DFT results

[HSEsol+SOC] cubic SnLa (Pm-3m): density of states within about 0.2 eV of the Fermi energy = 1.160 states/eV per atom, ⟨v_F⟩ = 4.523 10⁵ m/s
[optB88-vdW] CoIrSi (P63/mmc), on the lattice of CoNiSi: density of states within about 0.2 eV of the Fermi energy = 0.529 states/eV per atom, maximum atom-resolved spin moment = 0.000 μ_B
[SCAN] trigonal Sn2TaSSe5 (P3m1), -0.75% biaxial strain in the (0001) plane: density of states within about 0.2 eV of the Fermi energy = 0.257 states/eV per atom
[vdW-DF2] orthorhombic NiCo2FeMn (Fmm2), +2.4% biaxial strain in the (001) plane, other dimensions held: density of states within about 0.2 eV of the Fermi energy = 1.528 states/eV per atom, spin polarisation of the electronic states near the Fermi level = -15.99 %, maximum atom-resolved spin moment = 2.152 μ_B
[r²SCAN] trigonal Ti6C (P-31m): density of states within about 0.2 eV of the Fermi energy = 0.744 states/eV per atom
[HSE] rhombohedral Bi2CaCu2Na2 (R-3m): density of states within about 0.2 eV of the Fermi energy = 0.023 states/eV per atom
[r²SCAN] B20 chromium monosilicide: density of states within about 0.2 eV of the Fermi energy = 0.969 states/eV per atom
[r2SCAN+rVV10] AlB2-type titanium diboride (P6/mmm), +2.25% shear strain between [1-100] and [11-20]: density of states within about 0.2 eV of the Fermi energy = 0.128 states/eV per atom, energy difference ΔE with respect to the unstrained lattice = 4.143 meV/atom, shearing stress (τ) = 6.953 GPa
[mBEEF] tetragonal Al4Ni3Rh (P4/mmm): density of states within about 0.2 eV of the Fermi energy = 0.482 states/eV per atom
[GGA-PBEsol] Ag2CuAl3 (P4/mmm): density of states within about 0.2 eV of the Fermi energy = 0.369 states/eV per atom
[r²SCAN] rhombohedral Sn4Cu2Au (R-3m): density of states within about 0.2 eV of the Fermi energy = 0.367 states/eV per atom
[HSEsol] monoclinic GaAlOs4La4 (C2): density of states within about 0.2 eV of the Fermi energy = 0.600 states/eV per atom
[WC] cubic PtTa (Pm-3m): density of states within about 0.2 eV of the Fermi energy = 1.369 states/eV per atom, ⟨v_F⟩ = 4.476 10⁵ m/s
[r²SCAN] trigonal In2Ni2Cu (P-3m1): density of states within about 0.2 eV of the Fermi energy = 0.560 states/eV per atom
[r²SCAN] orthorhombic PtRhMo2 (Cmmm): density of states within about 0.2 eV of the Fermi energy = 0.677 states/eV per atom, ⟨v_F⟩ = 4.925 10⁵ m/s, polycrystalline shear modulus in the Voigt-Reuss-Hill approximation = 159.8 GPa, E_Hill = 405.9 GPa, Voigt-Reuss-Hill Poisson ratio ν_VRH = 0.270, polycrystalline longitudinal sound velocity = 6.087 km s⁻¹
[GGA-PBEsol] TaTiMn4B2 (Amm2): density of states within about 0.2 eV of the Fermi energy = 0.879 states/eV per atom, spin polarisation of the electronic states near the Fermi level = -10.10 %, maximum atom-resolved spin moment = 0.277 μ_B
[HSE] rhombohedral Bi2CaHg2Na2 (R-3m), +2% biaxial strain in the (0001) plane, other dimensions held: density of states within about 0.2 eV of the Fermi energy = 0.291 states/eV per atom, energy difference ΔE with respect to the unstrained lattice = 5.778 meV/atom, mean in-plane stress (negative in compression) = 1.451 GPa
[GGA-PBEsol] trigonal VWSi3C5 (P3m1): density of states within about 0.2 eV of the Fermi energy = 0.325 states/eV per atom
[r²SCAN] hexagonal PbCuSc (P-62m), +0.8% biaxial strain in the (10-10) plane: density of states within about 0.2 eV of the Fermi energy = 0.184 states/eV per atom, energy difference ΔE with respect to the unstrained lattice = 1.035 meV/atom, mean in-plane stress (negative in compression) = 1.166 GPa
[SCAN] NbPt (P4/nmm), on the lattice of NbCu: density of states within about 0.2 eV of the Fermi energy = 0.609 states/eV per atom
[vdW-DF3-opt2] trigonal MoTa2SiC4 (P3m1): density of states within about 0.2 eV of the Fermi energy = 0.532 states/eV per atom
[GGA-PBEsol] Ag7Cd (Fm-3m): density of states within about 0.2 eV of the Fermi energy = 0.280 states/eV per atom
[MS0] cubic Ni4PtHf (F-43m), +2.25% shear strain between [001] and [110]: density of states within about 0.2 eV of the Fermi energy = 0.819 states/eV per atom
[WC] tetragonal TaSr2O4 (I4/mmm), +3% uniaxial strain along [100], other dimensions held: density of states within about 0.2 eV of the Fermi energy = 0.379 states/eV per atom
[WC] orthorhombic SnGe3S4 (Pmmm): density of states within about 0.2 eV of the Fermi energy = 0.030 states/eV per atom
[LDA (VWN)] LiMgPtPb (F-43m): density of states within about 0.2 eV of the Fermi energy = 0.267 states/eV per atom, ⟨v_F⟩ = 9.522 10⁵ m/s
[HSE] hexagonal Mn3N (P-6m2): density of states within about 0.2 eV of the Fermi energy = 0.370 states/eV per atom, ⟨v_F⟩ = 5.079 10⁵ m/s
[r²SCAN] tetragonal SnNiRhCeSb (P4/nmm) (remark: doubtful: the cell isn't fully relaxed): density of states within about 0.2 eV of the Fermi energy = 0.690 states/eV per atom, spin polarisation of the electronic states near the Fermi level = 28.12 %, maximum atom-resolved spin moment = 0.928 μ_B
[r²SCAN] fcc molybdenum: density of states within about 0.2 eV of the Fermi energy = 1.200 states/eV per atom, ⟨v_F⟩ = 5.560 10⁵ m/s
[DFT-LDA] AlB2-type TaB2 (P6/mmm), -1.5% uniaxial strain along [0001], other dimensions held: density of states within about 0.2 eV of the Fermi energy = 0.314 states/eV per atom, ⟨v_F⟩ = 9.089 10⁵ m/s
[SCAN+rVV10] CaMgPd2Si2 (P-3m1), -0.5% uniaxial strain along [11-20]: density of states within about 0.2 eV of the Fermi energy = 0.376 states/eV per atom
[HSE06+D3(BJ)] monoclinic TaHf2S2Se4 (Cm): density of states within about 0.2 eV of the Fermi energy = 0.222 states/eV per atom